First-principles data

## PtSn₂S₄Se₂, isolated sheet, +1.6% biaxial strain in its plane
DFT-PBE results
ionization energy: 6.38 eV

## SnGeS2, sheet
rev-vdW-DF2 results
ionization energy: 5.02 eV

## SnGeSe₄, isolated sheet
DFT-PBE results
ionization energy: 5.82 eV

## GeBi2Te4, sheet
DFT (LDA) results
ionization energy: 5.37 eV

## ZnHgCl₄, isolated sheet, +3% uniaxial strain in its plane, at right angles to a shortest lattice vector
PBE+D3 results
ionization energy: 7.62 eV

## PtTe2, sheet
DFT (LDA) results
ionization energy: 4.92 eV

## BiSbSe₂Te, isolated sheet
DFT-PBEsol results
ionization energy: 5.61 eV

## WMoS4, sheet
BLYP results
ionization energy: 5.61 eV

## WMoS2Te2, sheet, +2% biaxial strain in its plane
DFT-PBE results
remark: doubtful
ionization energy: 5.08 eV

## Sb₃BiSe₂Te₄, isolated sheet
DFT-PBE results
ionization energy: 5.11 eV

## MoSe₂ (molybdenum diselenide), isolated sheet
MS2 results
ionization energy: 5.47 eV

## BiSb₃S₆, isolated sheet
PW91 results
ionization energy: 5.92 eV